[DFT (r2SCAN)] zircon (ZrSiO₄), Pd atom occupying a Si lattice site (PdSi): distance from the Pd atom to its nearest neighbour, O (charge -1) = 1.90 Å, displacement of the Pd atom from the lattice site (charge -1) = 0.50 Å, distance from the Pd atom to its nearest neighbour, O (charge -2) = 1.89 Å, displacement of the Pd atom from the lattice site (charge -2) = 0.71 Å, distance from the Pd atom to its nearest neighbour, O (charge -3) = 1.96 Å, displacement of the Pd atom from the lattice site (charge -3) = 0.87 Å
[DFT (r2SCAN)] rhombohedral yttrium oxyfluoride [R3̄m], Pd interstitial (Pdᵢ) (remark: this charge state isn't settled): distance from the Pd atom to its nearest neighbour, O (charge +2) = 2.08 Å
[DD-RSH-CAM] tetragonal BaTiO3 [P4mm], Pd on Ba's site (remark: the perfect host is probably unstable at 0 K): distance from the Pd atom to its nearest neighbour, O (charge -1) = 2.19 Å, displacement of the Pd atom from the lattice site (charge -1) = 0.53 Å, distance from the Pd atom to its nearest neighbour, O (charge -2) = 2.69 Å, displacement of the Pd atom from the lattice site (charge -2) = 0.42 Å
[hybrid DFT (HSE06)] rhombohedral perovskite lanthanum aluminate, Pd interstitial (Pdᵢ): distance from the Pd atom to its nearest neighbour, O (charge +2) = 1.97 Å, distance from the Pd atom to its nearest neighbour, O (charge +1) = 2.09 Å, distance from the Pd atom to its nearest neighbour, O (charge 0) = 2.10 Å
[hybrid DFT (HSE06)] HfZrO4 [P-1], Pd on Hf's site, an ordered alloy: distance from the Pd atom to its nearest neighbour, O (charge 0) = 1.93 Å, displacement of the Pd atom from the lattice site (charge 0) = 0.30 Å, distance from the Pd atom to its nearest neighbour, O (charge -1) = 1.96 Å, displacement of the Pd atom from the lattice site (charge -1) = 0.30 Å, distance from the Pd atom to its nearest neighbour, O (charge -2) = 1.96 Å, displacement of the Pd atom from the lattice site (charge -2) = 0.79 Å